Simulation summary

r2SCANh predicts that monoclinic MgGa₂Se₂Te₂ in C2, no. 5 has a theoretical minimum vertical band gap of 2.531 eV.
HSE06 gives orthorhombic silicon(IV) sulfide (SiS₂) in Pna2₁, no. 33 ((001) in-plane biaxial strain of +0.75%) a theoretical minimum vertical band gap of 4.342 eV, a strain-induced change in total energy of 0.509 meV/atom and an average of the two in-plane principal stresses (tension taken as positive) of 0.476 GPa.
rVV10 predicts that tetragonal CuHg₂AlS₄ in I4̄, no. 82 (remark: doubtful: the gap is so narrow that the bands may be crossed or inverted) has a theoretical minimum vertical band gap of 0.131 eV.
DD-RSH-CAM gives Mg2ZnO3 in Immm (+1.2% shear strain between [010] and [100]) a theoretical minimum vertical band gap of 6.823 eV.